First-principles data

r2SCAN ΔSCF on r2SCAN+rVV10 geometries predicts that a surface O atom (bonded to 3 La, and to Al of the adsorbate; 0.8 Å below the adsorbate-free surface's top heavy atom) beside the adsorbed product of the step O-AlMe2* + H2O → O-AlMe(OH)* + CH4 (earlier: AlMe3 monomer binds at O-H and loses Me as CH4) on hydroxylated hexagonal La2O3(0001), with 10.0 OH per nm² (coverage 0.83 per nm²) (remark: its lab check passed, but had no case like this; one of several forms of this termination; the surface is metastable, as it has a lower form; the substrate's O line converged slowly; the product may have lower forms; a little less sure, as it converged slowly) has a binding energy offset of the oxygen 1s photoemission peak from the substrate's own peak of 0.78 eV and a screening component of the substrate-referenced oxygen 1s binding-energy shift of 0.65 eV.
PBEsol ΔSCF on HSE06 geometries gives an O atom (bonded to 1 H at 0.96 Å, 1 Zn at 2.20 Å and 1 In at 2.21 Å; bonded to the added H; 4.7 Å into the amorphous InGaZnO4 from the interface) at a Ga vacancy with added 2 H (charge -1; 2.3 Å into the amorphous InGaZnO4 from the interface) in a stack of bilayer of a-Al2O3 on top of a-InGaZnO4 (remark: atoms' shifts narrowly missed their lab check; one small model of the interface; includes a wider rearrangement of the stack; an unsure alignment; the passivant doesn't stay bonded at the defect) an O 1s BE shift (reference: mean peak position inside the amorphous InGaZnO4, defect absent) of 1.16 eV, an O 1s binding energy shift due to initial-state effects, relative to the line averaged over the interior of the amorphous InGaZnO4 before the defect is introduced of 0.42 eV and a final-state relaxation component of the oxygen 1s photoemission shift from the average line inside the amorphous InGaZnO4 before the defect is introduced of 0.74 eV.
r2SCAN ΔSCF gives a H interstitial defect paired with a Si-on-Hf antisite in tetragonal HfO4Si (I4_1/amd) (charge +1, atom: O with 1 H at 1.00 Å, 1 Si at 1.66 Å and 1 Hf at 2.38 Å, 1.0 Å from the defect) (remark: such values missed their lab check) an O 1s core-level shift (CLS) referenced to the ideal bulk crystal of 1.74 eV, an initial-state contribution to the O 1s core-level shift relative to the perfect crystal of 1.28 eV and a ΔEB(O 1s) due to final-state effects (vs. the pristine host) of 0.46 eV.
HSE06 ΔSCF on r2SCAN geometries predicts that Y-site Zr paired with Y-site Al in cubic O3Y2 (charge -1, on the Y site with 6 O at 2.25 to 2.33 Å, atom: O with 1 Al at 1.86 Å, 1 Zr at 2.23 Å and 2 Y at 2.34 to 2.45 Å, 1.9 Å from the defect) (remark: such values missed their lab check) has an O 1s core-level shift (CLS) referenced to the ideal bulk crystal of 0.11 eV.
r2SCAN ΔSCF gives an O atom (neighbours Ga at 1.83 Å (which has 5 O), Ga at 1.93 Å (6 O), Zn at 2.10 Å (4 O), Ga at 2.12 Å (5 O); 3.88 Å from the defect) at an O vacancy (charge +2; the missing O was bonded to 1 In, 1 Ga and 1 Zn; nearest metals Zn at 2.2 Å, In at 2.4 Å, Ga at 2.7 Å, Ga at 3.2 Å and Ga at 3.8 Å) in amorphous In-Ga-Zn oxide (In:Ga:Zn = 1:4:1) (remark: not checked against measurements; a learned potential made the glass; without the cell's charged background, about 0.2 eV higher per unit of positive charge) an O 1s binding energy relative to the average for oxygen in the defect-free film of 0.67 eV.
HSE06 ΔSCF on r2SCAN geometries gives an O atom (neighbours Zn at 1.92 Å (which has 4 O), Zn at 1.95 Å (3 O), Zn at 1.98 Å (4 O), Zn at 2.05 Å (4 O); 2.71 Å from the defect) at an O vacancy (charge 0; the missing O was bonded to 1 In and 3 Zn; nearest metals Zn at 1.5 Å, Zn at 1.5 Å, In at 2.1 Å, Zn at 2.5 Å and Zn at 3.0 Å) in amorphous In-Zn oxide (In:Zn = 1:3) (remark: not checked against measurements; a learned potential made the glass; it may ionize in a larger cell) an O 1s binding energy relative to the average for oxygen in the defect-free film of -0.22 eV.
HSE06 ΔSCF on r2SCAN geometries gives O-site Cl paired with O-site Cl in cubic Cu2O (Pn-3m) (charge 0, atom: O with 4 Cu at 1.81 to 2.03 Å, 2.0 Å from the defect) (remark: such values missed their lab check) an O 1s core-level shift (CLS) referenced to the ideal bulk crystal of -0.66 eV.
HSE06 ΔSCF on r2SCAN geometries predicts that a H interstitial defect paired with Sc-site Al in bixbyite O3Sc2 (charge +1, on the Sc site with 6 O at 2.12 Å, atom: O with 1 H at 0.99 Å, 1 Al at 2.06 Å, 3 Sc at 2.24 to 2.39 Å and 1 O at 2.60 Å, 1.0 Å from the defect) (remark: such values missed their lab check) has an O 1s core-level shift (CLS) referenced to the ideal bulk crystal of 2.46 eV.
PBEsol ΔSCF on r2SCAN geometries gives Re on Ga's site in beta-Ga2O3 (C2/m) (charge +4, on the Ga site with 4 O at 1.84 to 1.87 Å, atom: O with 1 Re at 1.75 Å, 1.7 Å from the defect) (remark: such values missed their lab check; less sure, as charge may have moved towards the hole) a ΔEB(O 1s) relative to the same site in the perfect lattice of 2.93 eV and an O 1s BE shift referenced to the mean over O sites in the pristine host of 2.71 eV.
HSE06 ΔSCF predicts that an O atom (bonded to 2 Al at 1.70 to 1.72 Å with an angle of 119°; 2.4 Å from the defect's centre; 5.2 Å into the amorphous Al2O3 from the interface at the Ga face (0001) of Al0.25Ga0.75N) at interstitial H (charge -1; 3.4 Å into the amorphous Al2O3 from the interface at the Ga face (0001) of Al0.25Ga0.75N) in a stack of Al2O3 on (0001) Al0.25Ga0.75N (remark: atoms' shifts narrowly missed their lab check; one small model of the interface; the glass has partly ordered) has an O 1s binding energy shift with respect to the same atom without the defect of -0.35 eV.
LAK ΔSCF on r2SCAN geometries predicts that an O atom (neighbours In at 2.05 Å (which has 6 O), In at 2.19 Å (5 O), In at 2.21 Å (6 O); 3.93 Å from the defect) at an O vacancy holding one H (charge -1; as H on metal; the missing O was bonded to 1 In and 2 Ga; nearest metals Ga at 1.7 Å, Ga at 1.9 Å, In at 2.2 Å, In at 3.2 Å and Ga at 3.5 Å) in amorphous In-Ga-O with In:Ga = 1:2 (remark: not checked against measurements; a learned potential made the glass; the structure isn't a minimum in HSE06; metals trap two of the electrons, and in HSE06 such forms are almost never as stable as charge +1; without the cell's charged background, about 0.2 eV higher per unit of positive charge) has an O 1s binding energy relative to the average for oxygen in the defect-free film of -1.12 eV.
r2SCAN ΔSCF gives an O atom (neighbours Ga at 1.93 Å (which has 4 O), Ga at 1.95 Å (3 O), Zn at 2.01 Å (4 O), In at 2.55 Å (6 O); 3.16 Å from the defect) at interstitial H (charge -1; as H on metal; nearest metals Ga at 1.6 Å, Ga at 1.9 Å, Zn at 3.1 Å, In at 3.1 Å and Ga at 3.4 Å) in amorphous In-Ga-Zn oxide (In:Ga:Zn = 2:1:2) (remark: not checked against measurements; a learned potential made the glass; usually not the lowest form at this charge; includes a lasting rearrangement of the glass; without the cell's charged background, about 0.2 eV higher per unit of positive charge) an O 1s binding energy relative to the average for oxygen in the defect-free film of 0.86 eV.
PBEsol ΔSCF on HSE06 geometries predicts that an O atom (bonded to 1 C at 1.43 Å and 1 Si at 1.62 Å with an angle of 135°; 2.6 Å from the defect's centre; 0.6 Å into the amorphous SiO2 from the interface at the C face (000-1) of 4H-SiC) at interstitial H (charge +1; at the interface at the C face (000-1) of 4H-SiC) in a stack of nitrided SiO2 on the (0001) and (000-1) faces of 4H-SiC (remark: atoms' shifts narrowly missed their lab check; one small model of the interface) has an O 1s binding energy shift with respect to the same atom without the defect of 0.52 eV, an O 1s binding-energy shift excluding final-state screening, vs. the same atom with no defect of 0.58 eV and a final-state term of ΔEB(O 1s) relative to the same atom in the defect-free model of -0.06 eV.
LAK ΔSCF on r2SCAN geometries gives an O atom (neighbours In at 2.06 Å (which has 5 O), In at 2.17 Å (6 O), In at 2.20 Å (5 O), In at 2.27 Å (5 O); 2.39 Å from the defect) at an O vacancy holding one H (charge +1; as H on metal; the missing O was bonded to 4 In; nearest metals In at 1.9 Å, In at 2.1 Å, In at 2.4 Å, In at 2.6 Å and In at 3.3 Å) in amorphous In-Zn-O with In:Zn = 2:1 (remark: not checked against measurements; a learned potential made the glass; without the cell's charged background, about 0.2 eV higher per unit of positive charge) an O 1s binding energy relative to the average for oxygen in the defect-free film of 0.33 eV.
HSE06 ΔSCF on r2SCAN+rVV10 geometries gives an O atom (bonded to S and Zn of the surface) of reacted O3 (split into HO2 (with H from the slab, on S) and HOS (with SH from the slab, on Zn)) on zinc-blende ZnS(110), with one H2S for each top Zn, a third of them split into SH and H (coverage 0.82 per nm²) (remark: not checked against measurements; the surface is metastable, as it has a lower form; other products may be lower) an O 1s core-level shift (CLS) from O bonded to O in the free O3 molecule of -4.18 eV.
PBEsol ΔSCF on r2SCAN geometries gives an O atom (bonded to 3 Hf at 2.07 to 2.13 Å; 2.3 Å from the defect's centre; 3.7 Å into the monoclinic HfO2(010) from the electrode's outer plane) at an O vacancy (1.7 Å into the monoclinic HfO2(010) from the electrode's outer plane) in a stack of m-HfO2(010) between two Mo(110) contacts (5.6 extra O/nm²) (remark: atoms' shifts narrowly missed their lab check; one small model of the interface; the shift's zero is unsure by a few tenths of an eV) a BE(O 1s) − mean BE(O 1s in defect-free monoclinic HfO2(010), 3–5.5 Å from the metal) of -0.13 eV, an initial-state O 1s binding-energy shift with respect to the mean peak position 3–5.5 Å from the metal in monoclinic HfO2(010) without the defect of 0.11 eV and a final-state contribution to the O 1s core-level shift relative to the average line 3 to 5.5 Å from the metal in defect-free monoclinic HfO2(010) of -0.24 eV.
PBEsol ΔSCF on HSE06 geometries gives an O atom (bonded to 1 W at 1.81 Å and 1 Zn at 1.98 Å with an angle of 145°; bonded to the added W; 1.4 Å into the amorphous InGaZn4O7 from the interface) at W on Zn's site with added H (charge +5; 1.9 Å into the amorphous InGaZn4O7 from the interface) in a stack of bilayer of a-Al2O3 on top of a-InGaZn4O7 (remark: atoms' shifts narrowly missed their lab check; one small model of the interface; includes a wider rearrangement of the stack; an unsure alignment) an O 1s BE shift (reference: mean peak position inside the amorphous InGaZn4O7, defect absent) of 1.02 eV, an O 1s binding energy shift due to initial-state effects, relative to the line averaged over the interior of the amorphous InGaZn4O7 before the defect is introduced of 1.07 eV and a final-state relaxation component of the oxygen 1s photoemission shift from the average line inside the amorphous InGaZn4O7 before the defect is introduced of -0.05 eV.
r2SCAN ΔSCF on r2SCAN+rVV10 geometries gives an O atom (bonded to C; accepting an H bond from O) of intact adsorbed CO2 on hydroxylated monoclinic HfO2(001), with 7.6 bridging OH per nm² (coverage 0.95 per nm²) (remark: not checked against measurements; a bond of the surface opens) an O 1s binding energy minus that of O bonded to C in gaseous CO2 of -5.15 eV, a ΔBE_initial(O 1s) vs. O bonded to C in CO2(g) of -2.89 eV and a final-state contribution to the O 1s core-level shift relative to O bonded to C in gas-phase CO2 of -2.26 eV.
r2SCAN ΔSCF predicts that an O atom (neighbours Zn at 1.93 Å (which has 4 O), Zn at 2.04 Å (4 O), In at 2.20 Å (5 O), In at 2.43 Å (6 O); 2.5 Å from the defect) at an O vacancy holding one H (charge +1; as H on metal; the missing O was bonded to 2 In and 2 Zn; nearest metals Zn at 1.9 Å, In at 2.1 Å, In at 2.2 Å, Zn at 2.3 Å and Zn at 3.0 Å) in amorphous In-Zn oxide (In:Zn = 1:1) (remark: not checked against measurements; a learned potential made the glass; without the cell's charged background, about 0.2 eV higher per unit of positive charge) has an O 1s binding energy relative to the average for oxygen in the defect-free film of 0.23 eV.
PBEsol ΔSCF on r2SCAN+rVV10 geometries predicts that an O atom (bonded to O and 2 Ti of the surface) of adsorbed atomic O on clean (101) face of TiO2 in the anatase structure (θ = 0.86 nm⁻²) (remark: not checked against measurements) has an O 1s CLS relative to O coordinated to 2 H in an isolated H2O molecule of -1.70 eV.
LAK ΔSCF on r2SCAN geometries predicts that an O atom (neighbours Zn at 1.90 Å (which has 3 O), Zn at 1.98 Å (4 O), Zn at 2.02 Å (4 O), In at 2.44 Å (6 O); 2.45 Å from the defect) at an O vacancy (charge +2; the missing O was bonded to 4 Zn; nearest metals Zn at 2.0 Å, Zn at 2.1 Å, Zn at 2.3 Å, Zn at 2.5 Å and Zn at 3.3 Å) in amorphous In-Zn-O with In:Zn = 1:5 (remark: not checked against measurements; a learned potential made the glass; includes a lasting rearrangement of the glass; without the cell's charged background, about 0.2 eV higher per unit of positive charge) has an O 1s binding energy relative to the average for oxygen in the defect-free film of 0.55 eV.
HSE06 ΔSCF on r2SCAN geometries gives an O atom (neighbours Ga at 1.82 Å (which has 4 O), Ga at 1.83 Å (4 O), Zn at 2.02 Å (4 O); 2.28 Å from the defect) at an O vacancy (charge +2; the missing O was bonded to 3 Ga; nearest metals Ga at 2.3 Å, Ga at 2.4 Å, Ga at 2.7 Å, Zn at 2.9 Å and Ga at 3.1 Å) in amorphous Ga-Zn-O with Ga:Zn = 2:1 (remark: not checked against measurements; a learned potential made the glass; includes a lasting rearrangement of the glass; without the cell's charged background, about 0.2 eV higher per unit of positive charge) an O 1s binding energy relative to the average for oxygen in the defect-free film of 0.58 eV.
PBEsol ΔSCF on r2SCAN+rVV10 geometries predicts that an O atom (bonded to W, and to Al of the surface) of intact adsorbed WOCl4 on bare, unpassivated (110) NiAl (θ = 1.08 nm⁻²) (remark: not checked against measurements; partly dissociated, with a bond stretched by over 18%) has an O 1s binding energy shift relative to O bonded to W in gas-phase WOCl4 (work function of the adsorbate-free surface added) of -3.15 eV.
r2SCAN ΔSCF on HSE06 geometries predicts that an O atom (bonded to 2 Si at 1.60 to 1.64 Å with an angle of 118°; 1.5 Å into the amorphous SiO2 from the interface) in a stack of SiO2 (amorphous) on Ga2O3(001) (β phase) (remark: atoms' shifts narrowly missed their lab check; one small model of the interface; includes this model's interface dipole) has an O 1s core-electron binding energy (CEBE) minus its mean inside the β-Ga2O3 of 0.86 eV.